Calculated properties

amorphous InGaZnO₄ quenched at 3 K/ps, O atom (neighbours In at 2.05 Å (which has 5 O), In at 2.06 Å (4 O), In at 2.17 Å (5 O); 3.0 Å from the defect) at an O vacancy (charge +2; the missing O was bonded to 2 In, 1 Ga and 1 Zn; nearest metals In at 2.4 Å, In at 2.5 Å, Zn at 2.5 Å, Ga at 2.9 Å and Ga at 3.4 Å), 1 eV broadening, energies calibrated against the measured ZnO peak / r2SCAN with a full core hole (remark: such values missed their lab check; a learned potential made the glass) / O K-edge absorption onset at a cross section of 0.25 Mb: 530.76 eV / E_centroid (O K-edge XAS, 528–548 eV): 537.81 eV / E_peak (O K-edge XAS, peak 1 of 2): 533.0 eV / energy of the 2nd of 2 maxima in the oxygen K-edge X-ray absorption spectrum: 536.1 eV
amorphous In-Ga-O with In:Ga = 1:1, O atom (neighbours Ga at 1.84 Å (which has 4 O), Ga at 1.84 Å (4 O), In at 2.08 Å (5 O)), defect-free, melt-quenched sample 4, broadened by 1 eV, energy scale aligned to the experimental peak of ZnO / r2SCAN with a full core hole (remark: such values missed their lab check; a learned potential made the glass) / O K-edge absorption onset at a cross section of 0.25 Mb: 532.86 eV / E_centroid (O K-edge XAS, 528–548 eV): 538.66 eV / E_peak (O K-edge XAS, peak 1 of 2): 534.8 eV / energy of the 2nd of 2 maxima in the oxygen K-edge X-ray absorption spectrum: 540.1 eV